In₄Cl₃F (space group Pmn2₁, orthorhombic) was studied in r2SCAN+rVV10, where its E_f equals -1.18 eV/atom.
Within r2SCAN+rVV10, NaFr₃Cl₄ (space group Amm2, orthorhombic) is found to have an E_f of -2.16 eV/atom.
Within r2SCAN+U, Fe₂BaO₄ (space group P6₃22, hexagonal) is found to have an E_f of -2.14 eV/atom.
TbMoO4F (space group P21/c) was studied in r²SCAN, where its E_f equals -3.09 eV/atom.
TlCsGeI₄ (space group I4mm, tetragonal) was studied in r2SCAN+rVV10, where its E_f equals -0.81 eV/atom.
URbOSe₂ (space group P2₁/m, monoclinic) was studied in r2SCAN+rVV10, where its E_f equals -2.02 eV/atom.
Within r²SCAN, Ni₅Ge (space group Cmmm, orthorhombic) is found to have an E_f of -0.13 eV/atom.
Within r2SCAN+rVV10, Li₂S·5H₂O (space group Cmcm, orthorhombic) is found to have an E_f of -1.16 eV/atom.